First-principles data

- half-Heusler TiNiGe: MACE-MPA-0+D3(BJ) (machine-learned potential) lowest Γ-point phonon frequency excluding acoustic modes (imaginary reported as negative) 234.6 1/cm
- Ce2ZrSe6 in P-3m1: SevenNet-0 (machine-learned potential) (remark: doubtful: it relaxed to a cell whose proportions differ from the given one's by over 8%) lowest Γ-point phonon frequency excluding acoustic modes (imaginary reported as negative) 41.74 1/cm
- HfSiO4 in Cmmm: AM05 lowest Γ-point phonon frequency excluding acoustic modes (imaginary reported as negative) 147.1 1/cm
- matlockite-type BaFI in P4/nmm, -2.25% uniaxial strain along [110], other dimensions held: PBE lowest Γ-point phonon frequency excluding acoustic modes (imaginary reported as negative) 57.70 1/cm, average ε∞ 3.666, orientationally averaged refractive index in the long-wavelength limit 1.915
- ordered Ge0.25Si0.75 in P3m1, trigonal, -2% biaxial strain parallel to (10-10): PET-OMat-S (machine-learned potential) lowest Γ-point phonon frequency excluding acoustic modes (imaginary reported as negative) 82.69 1/cm
- ordered Zr0.5Hf0.5N in P4/mmm, tetragonal: PBE lowest Γ-point phonon frequency excluding acoustic modes (imaginary reported as negative) 171.7 1/cm
- InGaSeTe in R3m, rhombohedral, (0001) in-plane biaxial strain of +1.5%, no out-of-plane cell relaxation: PET-OMAD-S+D3(BJ) (machine-learned potential) lowest Γ-point phonon frequency excluding acoustic modes (imaginary reported as negative) 28.57 1/cm
- LaScAl2O6 in P4/mmm, tetragonal: r²SCAN+D3(BJ)-ATM lowest Γ-point phonon frequency excluding acoustic modes (imaginary reported as negative) -247.0 1/cm
- Ga2Se2Te, 2D form: PBE lowest Γ-point phonon frequency excluding acoustic modes (imaginary reported as negative) -46.29 1/cm
- B2NP in R3m, rhombohedral: GFN1-xTB (tight binding) lowest Γ-point phonon frequency excluding acoustic modes (imaginary reported as negative) 281.2 1/cm
- InGaAl2N4 in P3m1: PBE lowest Γ-point phonon frequency excluding acoustic modes (imaginary reported as negative) 83.63 1/cm
- CuAlTe2 in P3m1, trigonal: MACE-MPA-0 (machine-learned potential) lowest Γ-point phonon frequency excluding acoustic modes (imaginary reported as negative) 39.99 1/cm
- chalcopyrite AgAlSe2 in I-42d, -1.5% biaxial strain in the (110) plane: PBE+D3(BJ) lowest Γ-point phonon frequency excluding acoustic modes (imaginary reported as negative) 10.65 1/cm
- ZrSi5C6 in P31m, trigonal: PBE lowest Γ-point phonon frequency excluding acoustic modes (imaginary reported as negative) 165.6 1/cm, average ε∞ 9.106, orientationally averaged refractive index in the long-wavelength limit 3.018
- NbV in Cmmm, orthorhombic, +1.5% [100]/[001] shear strain: MACE-MPA-0 (machine-learned potential) lowest Γ-point phonon frequency excluding acoustic modes (imaginary reported as negative) 165.9 1/cm
- SiS2 in P21/c, +1.5% biaxial strain in the (100) plane, other dimensions held: revPBE+D3(BJ) lowest Γ-point phonon frequency excluding acoustic modes (imaginary reported as negative) 91.39 1/cm
- AgMnO2 in P63/mmc, hexagonal: PBE lowest Γ-point phonon frequency excluding acoustic modes (imaginary reported as negative) 40.01 1/cm
- MgCdZn2S4 in Cm, monoclinic: PBEsol lowest Γ-point phonon frequency excluding acoustic modes (imaginary reported as negative) 50.39 1/cm, average ε∞ 5.548, orientationally averaged refractive index in the long-wavelength limit 2.355
- PbSiC2 in P-4m2, on the lattice of SnSiC2: PBE lowest Γ-point phonon frequency excluding acoustic modes (imaginary reported as negative) 190.9 1/cm, average ε∞ 10.50
- Fe3CoPd4Ni4 in Pmm2, orthorhombic: EAM (force field) lowest Γ-point phonon frequency excluding acoustic modes (imaginary reported as negative) 79.58 1/cm
- NiSi in Pmmn, -1.2% uniaxial strain along [010]: PBEsol lowest Γ-point phonon frequency excluding acoustic modes (imaginary reported as negative) 182.5 1/cm
- SnS2, sheet, +1.5% biaxial strain in its plane: LDA lowest Γ-point phonon frequency excluding acoustic modes (imaginary reported as negative) 196.2 1/cm
- hexagonal CdSe: LDA lowest Γ-point phonon frequency excluding acoustic modes (imaginary reported as negative) 32.79 1/cm
- Al2B3N4P in Imm2, orthorhombic, +3.38% [001]/[100] shear strain: PBE lowest Γ-point phonon frequency excluding acoustic modes (imaginary reported as negative) 209.5 1/cm
- PtIn2 in Fm-3m, cubic, +2% biaxial strain parallel to (001): PET-OMat-S (machine-learned potential) lowest Γ-point phonon frequency excluding acoustic modes (imaginary reported as negative) 116.2 1/cm
- CuPt-type In0.5Ga0.5P, ε_[0001] = +1.5%, uniaxial: revPBE+D3(BJ) lowest Γ-point phonon frequency excluding acoustic modes (imaginary reported as negative) 60.15 1/cm
- GaGeSbTe4 in I-4m2, tetragonal: PET-OMAD-S (machine-learned potential) lowest Γ-point phonon frequency excluding acoustic modes (imaginary reported as negative) -71.03 1/cm
- zinc-blende AlP in F-43m, cubic, uniaxially strained by -4.5% along [110], zero transverse strain: PET-OMat-S (machine-learned potential) lowest Γ-point phonon frequency excluding acoustic modes (imaginary reported as negative) 443.9 1/cm
- ordered AlP0.5Sb0.5 in R3m, rhombohedral, (0001) in-plane biaxial strain of +1%, no out-of-plane cell relaxation: MACE-MPA-0 (machine-learned potential) lowest Γ-point phonon frequency excluding acoustic modes (imaginary reported as negative) 75.48 1/cm
- KYS2 in R-3m, rhombohedral: CHGNet 0.3.0+D3(BJ) (machine-learned potential) lowest Γ-point phonon frequency excluding acoustic modes (imaginary reported as negative) 87.02 1/cm
- ordered Hf0.5Ti0.5S2 in P-3m1, trigonal, ε_[0001] = +1.2%, uniaxial: r²SCAN+rVV10 lowest Γ-point phonon frequency excluding acoustic modes (imaginary reported as negative) 29.22 1/cm
- YAl5N6 in R32, rhombohedral, at the lattice parameters of ScAl5N6: PBE lowest Γ-point phonon frequency excluding acoustic modes (imaginary reported as negative) 122.2 1/cm, average ε∞ 5.263, orientationally averaged refractive index in the long-wavelength limit 2.294, birefringence Δn (ne − no) 0.125